Simulation summary

At the r²SCAN level, ScGaAl (space group P63/mmc) shows an electric field gradient Vzz at Sc of -2.75 ×10²¹ V/m², a Sc-site field-gradient asymmetry parameter of 0.00, a Sc quadrupolar coupling magnitude of 14.6 MHz, a highest-frequency Sc NQR line of 3.14 MHz, an electric field gradient Vzz at Ga of 4.50 ×10²¹ V/m² and a Ga-site field-gradient asymmetry parameter of 0.00.
At the r²SCAN level, P1 Ru1 Sr1 Zn1 (space group P4/nmm) shows an ε2^inter(0.5 eV) of 26, an ε2^inter(0.75 eV) of 16, an ε2^inter(1 eV) of 20, an ε2^inter(1.25 eV) of 24, an ε2^inter(1.5 eV) of 20 and an ε2^inter(2 eV) of 13.